Calculated properties

Ga_Mo at the (112) CTB in Mo (Im$\bar{3}$m) was studied in r²SCAN, where its Bader charge of Ga (on the site nearest the fault plane) equals -0.23 e, its distance from Ga to its nearest atom (on the site nearest the fault plane) equals 2.754 Å, its Bader charge of Ga (far from the fault) equals -0.21 e, its distance from Ga to its nearest atom (far from the fault) equals 2.755 Å and its relaxation volume (far from the fault) equals -1.2 Å³.

L12 Ir$_3$Sc (Pm$\bar{3}$m) (orientation-averaged, single crystal, diffuse surface scattering (p = 0)) was studied in RPBE + a Boltzmann size-effect model (remark: not checked against measurements; its bulk resistivity comes from a calculation that missed its lab check), where its thin-film resistivity at 295 K (5 nm thick) equals 29.8 μΩ cm, its thin-film resistivity at 295 K (10 nm thick) equals 26.3 μΩ cm, its thin-film resistivity at 295 K (20 nm thick) equals 24.6 μΩ cm and its thin-film resistivity at 295 K (50 nm thick) equals 23.6 μΩ cm.

Within transition-state theory on rev-vdW-DF2//r2SCAN+rVV10, the reaction Si2H6(g) → Si2H5* + H* (dissociative adsorption) at neighbouring atoms of two dimers in one row (bare Ge and bare Ge) on clean silicon (001) surface with a 2×1 reconstruction (lateral cell area of 2.36 nm²) (remark: r2SCAN+rVV10 missed its lab check on barriers; a state with two lone dangling bonds may have a lower, spin-polarized form) is found to have a log10 of the rate constant of crossing the barrier in s⁻¹ (from the adsorbed state, 800 °C) of 9.6 and a log10 of the rate constant of crossing the barrier in s⁻¹ (from the adsorbed state, 1000 °C) of 10.0.

an O vacancy near the interface of amorphous Al2O3 on β-Ga2O3(-201) (3.4 Å into the amorphous Al2O3 from interface 2, at a site bonded to 3 Al) was studied in HISS (remark: one site in one model; shallow levels aren't counted; a nearby site is lower; a lower state of another sort isn't counted; a lower structure may be missing), where its stable charge with the Fermi level at the VBM of β-Ga2O3 equals 2 e and its stable charge with the Fermi level at the CBM of β-Ga2O3 equals 0.00 e.

dissociative ionization of gaseous MoOCl(OH) by electron impact to give MoOCl + OH⁺ + 2 e⁻ was studied in PBE0-D3(BJ)//ωB97X-D3(BJ) (remark: not checked against measurements), where its thermochemical threshold energy at 0 K equals 17.41 eV.

Within harmonic transition-state theory on optB88-vdW//rev-vdW-DF2, the reaction Mo(NH3)(Cp)* → Mo(NH3)* + (Cp)* on Mo/N-terminated β-Mo2N(001) (remark: the same calculation in rev-vdW-DF2 missed its lab check on barriers; DFT didn't follow the whole path) is found to have a log10 of the forward rate constant in s⁻¹ (200 °C) of 4.4, a log10 of the forward rate constant in s⁻¹ (300 °C) of 5.8, a log10 of the forward rate constant in s⁻¹ (400 °C) of 6.8 and a log10 of the backward rate constant in s⁻¹ (300 °C, per site at unit coverages) of 4.8.

Within ωB97M-V//ωB97X-D3(BJ), the gas-phase dissociation TaCl4(OSiMe3)⁺ (in loosely held pieces) → TaCl3(OSiMe3) + Cl⁺ (remark: not checked against measurements) is found to have a dissociation energy at 0 K of 7.59 eV.

Within LAK on r2SCAN geometries, an O vacancy (charge +1; the missing O was bonded to 3 In and 1 Zn; nearest metals Zn at 1.8 Å, In at 2.2 Å, In at 2.4 Å, In at 2.5 Å and Zn at 3.0 Å) in amorphous InGaZnO4 (remark: not checked against measurements; a learned potential made the glass; this form is never the stable one in HSE06) is found to have a standard deviation of the whole ESR pattern from In, Ga and H hyperfine splittings of 60.1 mT, a standard deviation of the whole ESR pattern from In, Ga and H hyperfine splittings (without the nucleus that adds most) of 10.4 mT and a participation ratio of the spin (as a share of a cell of about 170 atoms) of 0.065.

Within PBEsol ΔSCF on r2SCAN geometries, Cu on Zn's site next to a vacancy of O in wurtzite ZnO (P63mc) (charge -1, atom: O with 3 Zn at 1.95 Å and 1 Cu at 2.16 Å, 2.2 Å from the defect) (remark: such values missed their lab check) is found to have a core-level O 1s binding-energy shift (relative to the perfect crystal) of -0.84 eV.

Within r²SCAN, an In atom (neighbours O at 2.07, 2.16, 2.29 and 2.63 Å; nearest metal Zn at 3.20 Å; 2.04 Å from the defect) with the most spin in its sphere at an O vacancy (charge +1; the missing O was bonded to 1 In and 2 Zn; nearest metals In at 2.0 Å, Zn at 2.5 Å, Zn at 2.9 Å, Zn at 2.9 Å and Zn at 3.0 Å) in In-Ga-Zn oxide (amorphous, 1:3:6 metal atomic ratio) (remark: not checked against measurements; a learned potential made the glass; it may ionize in a larger cell; this method's Ga and In couplings were 30 to 70% too small in two measured radicals; the isotropic part lacks core polarization; this form is never the stable one in HSE06) is found to have an isotropic ¹¹⁵In hyperfine coupling of 5720 MHz, a principal ¹¹⁵In hyperfine value (smallest in size) of 5644 MHz, a principal ¹¹⁵In hyperfine value (middle in size) of 5648 MHz and a principal ¹¹⁵In hyperfine value (largest in size) of 5866 MHz.

The complex formed by O-site N and a F interstitial ($\mathrm{N_{O}}$–$\mathrm{F_{i}}$) in cubic In$_2$O$_3$ (charge -1, spin 1/2, about C1 symmetry, nucleus: In with 1 N at 2.13 Å and 5 O at 2.18 to 2.23 Å, 2.13 Å from the atom with the most spin) was studied in PBEsol on HSE06 geometries (remark: a lower, rearranged state exists; the isotropic part lacks core polarization), where its isotropic ¹¹⁵In hyperfine coupling a equals -203 MHz and its axial ¹¹⁵In hyperfine coupling b (A∥ = a + 2b) equals -0.72 MHz.

α-quartz SiO$_2$(0001) (9.7 geminal silanols per nm²) with adsorbed SiF$_4$ (coverage 0.70 × 10¹⁴ cm⁻², molecular state) was studied in rev-vdW-DF2//r2SCAN+rVV10 (remark: the same calculation in r2SCAN+rVV10 missed its lab check), where its adsorption energy (negative if bound) equals -0.22 eV.

AuLa$_2$ (Pnma) (r²SCAN geometry, b < a < c setting) was studied in r2SCAN with spin–orbit coupling + Boltzmann transport with a constant mean free path (remark: the same calculation in r2SCAN missed its lab check; so anisotropic that a polycrystal's value can lie far from the mean), where its apparent carrier density from the size of the mean Hall coefficient at 295 K equals 1.82 ×10²² cm⁻³ and its Hall mobility at 295 K per nm of mean free path equals 1.50 cm²/(V s).

The metal atom (of those within 4 Å) whose 1s level changes most at an O vacancy (charge +2) in amorphous In-Zn oxide (In:Zn = 1:1) was studied in HSE06 on r2SCAN geometries (remark: such values missed their lab check; a learned potential made the glass; some sites include a lasting rearrangement of the glass), where its size of the quadrupole coupling C_Q of ⁶⁷Zn (mean over 9 sites where that is Zn) equals 37.1 MHz, its size of the quadrupole coupling C_Q of ⁶⁷Zn (lowest of 9 sites where that is Zn) equals 10.5 MHz, its size of the quadrupole coupling C_Q of ⁶⁷Zn (highest of 9 sites where that is Zn) equals 56.1 MHz, its scatter (1σ) of the size of the quadrupole coupling C_Q of ⁶⁷Zn (over 9 sites where that is Zn) equals 17.7 MHz, its size of the quadrupole coupling C_Q of ⁶⁷Zn (mean over the 3 sites where it's bonded to 3 O) equals 54.7 MHz and its size of the quadrupole coupling C_Q of ⁶⁷Zn (mean over the 6 sites where it's bonded to 4 O) equals 28.3 MHz.

Within r2SCAN+rVV10 with HSE06 band edges, Zn-site Cr ($\mathrm{Cr_{Zn}}$) in ZnTe (remark: this method missed its lab check on levels) is found to have a zero phonon line (hole capture at charge -1) of 1.26 eV, a relaxation energy (hole capture at charge -1) of 0.12 eV and an emission width at 300 K (hole capture at charge -1) of 0.18 eV.

Within HSE06 on r2SCAN+rVV10 geometries, a rutile TiO$_2$/SnO$_2$ (110) superlattice (alternating slabs of 1 and 1 cation planes, mechanically free, Pm) (remark: not checked against measurements) is found to have a computed band gap of 3.72 eV.